Computed values

Within PBE, orthorhombic Nb2ZrSi6 (No. 21) is found to have a mean atomic volume of 15.3 Å3/atom. tetragonal V2LiF6 (No. 102) was studied in PBE+U, where its mean atomic volume equals 11.9 Å3/atom.